DFT results

## VCrCsI6 in P312
r2SCAN+U+rVV10 results
formation energy per atom: -0.86 eV/atom

## SnZn2Ag4 in I4/mmm
r²SCAN results
formation energy per atom: 0.09 eV/atom

## Cu2AcLiSb2 in P-3m1
r²SCAN results
formation energy per atom: -0.67 eV/atom

## La5Ge2As in I4/mcm
r²SCAN results
formation energy per atom: -0.94 eV/atom

## Sm3TaO7 in C2221
r²SCAN results
formation energy per atom: -3.65 eV/atom

## SnAu3Sr2 in Pmm2
r²SCAN results
formation energy per atom: -0.77 eV/atom

## Al3Ga4ZnLa2 in P-4m2
r²SCAN results
formation energy per atom: -0.53 eV/atom

## CeAgVO5 in C2/c
r²SCAN results
formation energy per atom: -2.49 eV/atom

## C19H12N2O2S in P-1
r2SCAN+rVV10 results
formation energy per atom: 0.03 eV/atom

## Y8BTe3Se3 in R-3m
r2SCAN+rVV10 results
formation energy per atom: -1.50 eV/atom

## ordered Rb0.8Li0.2I in R-3m
r2SCAN+rVV10 results
formation energy per atom: -1.61 eV/atom

## SnPd6Ca12 in Im-3
r²SCAN results
formation energy per atom: -0.54 eV/atom

## copper(II) perrhenate in P-1
r2SCAN+U+rVV10 results
formation energy per atom: -1.58 eV/atom

## NiPtGe2 in Pmn21
r²SCAN results
formation energy per atom: -0.35 eV/atom

## CeSi5 in Immm
r²SCAN results
formation energy per atom: -0.18 eV/atom

## Ga3Pd2Ce in P6/mmm
r²SCAN results
formation energy per atom: -0.78 eV/atom

## In2Bi in Fmmm
r2SCAN+rVV10 results
formation energy per atom: 0.05 eV/atom

## Mn4LaSr3O12 in Im-3m
r2SCAN+U results
formation energy per atom: -2.67 eV/atom

## Rh2Ni5V in Pbam
r²SCAN results
formation energy per atom: -0.14 eV/atom

## MgGa2Al in P4/mmm
r²SCAN results
formation energy per atom: -0.02 eV/atom

## CuCd2NpO6 in C2/m
r2SCAN+U results
formation energy per atom: -1.95 eV/atom

## Ti4PN2 in Cmcm
r²SCAN results
formation energy per atom: -1.60 eV/atom

## BaPt3In4 in P4/mmm
r²SCAN results
formation energy per atom: -0.72 eV/atom

## La2Rh3AgGe4 in P-4m2
r²SCAN results
formation energy per atom: -0.79 eV/atom